AuNbF6 in Fm-3m / r²SCAN / conduction-band effective mass 0.85 mₑ
BaF₄Sn in P4/mmm / PBEsol / conduction-band effective mass 0.52 mₑ
LiBaScAs2 in I-4m2 / HSE06 / conduction-band effective mass 0.38 mₑ
Mo₃S₂Se₃Te in Cm / r²SCAN+SOC (remark: doubtful) / conduction-band effective mass 0.62 mₑ
Li₃S₃Sc₂Te₃Y in P31m / r²SCAN (remark: doubtful) / conduction-band effective mass 1.55 mₑ
AgBeNaSe₄Si in I4̄ / r²SCAN / conduction-band effective mass 0.19 mₑ
AsGaO₃ in R3m / PBEsol / conduction-band effective mass 0.36 mₑ
ordered MgS₀.₂Se₀.₈ in Immm / PBEsol (remark: doubtful) / conduction-band effective mass 0.29 mₑ
HgMg₂O₆Zn₃ in P3m1 / r²SCAN (remark: doubtful: the gap is so narrow that the bands may be inverted) / conduction-band effective mass 0.20 mₑ
NaAlSe2 in R-3m / PBEsol / conduction-band effective mass 0.35 mₑ
Ca4NPTe in Cmcm / PBEsol / conduction-band effective mass 0.31 mₑ
AlAsGa₂O₇ in Cm / r²SCAN / conduction-band effective mass 0.35 mₑ
ordered AuInTe₀.₅Se₁.₅ in P1 / PBEsol / conduction-band effective mass 0.42 mₑ
ordered MgSe₀.₅Te₀.₅ in R3̄m / r²SCAN / conduction-band effective mass 0.26 mₑ
ordered In₀.₄Al₀.₆P in I4̄m2 / r²SCAN / conduction-band effective mass 0.34 mₑ
Ba₂FeLaO₆ in Fm3̄m / LAK (remark: not the ground state; doubtful) / conduction-band effective mass 0.40 mₑ
Hf₂S₈SnZr in C2/m / HSE06 (remark: doubtful) / conduction-band effective mass 0.26 mₑ
AsCl₄P₃Te₄ in P3m1 / PBEsol+D3 (remark: doubtful: it relaxed to a cell whose proportions differ from the given one's by over 8%) / conduction-band effective mass 0.18 mₑ
AlPSSi in P3m1 / r²SCAN+D3(BJ) / conduction-band effective mass 0.52 mₑ
GeSr₂ in Fm3̄m / PBEsol (remark: doubtful: the gap is so narrow that the bands may be inverted) / conduction-band effective mass 0.52 mₑ
Mg2CdZnTe4 in Amm2 / PBEsol / conduction-band effective mass 0.13 mₑ
ordered RbBa₀.₅Sr₀.₅Sb in P4̄m2 / PBEsol / conduction-band effective mass 0.21 mₑ
ordered ZnSe₀.₂₅Te₀.₇₅ in I4̄2m / HSE06 / conduction-band effective mass 0.12 mₑ
Ca₄F₄SeTe in Cmmm / mTASK (remark: doubtful) / conduction-band effective mass 1.71 mₑ
Ga4P2AsSb in I-42m / r²SCAN / conduction-band effective mass 0.10 mₑ
ordered MgSiP₁.₅As₀.₅ in C2 / PBEsol+D3 / conduction-band effective mass 0.34 mₑ
O₆SnTeZn in P312 / PBEsol / conduction-band effective mass 0.22 mₑ
ordered In₀.₄Al₀.₆P₀.₈Sb₀.₂ in Cm / r²SCAN-L / conduction-band effective mass 0.36 mₑ
Au₂MgSe₄Si in Pmn2₁ / PBEsol / conduction-band effective mass 0.39 mₑ
Li3AgSr4As4 in I-42m / SOGGA (remark: doubtful) / conduction-band effective mass 0.26 mₑ
CdPb₄SnTe₆ in P3̄m1 / N12 (remark: doubtful) / conduction-band effective mass 0.13 mₑ
C₈Hf₃Si₅ in P3m1 / r²SCAN / conduction-band effective mass 0.47 mₑ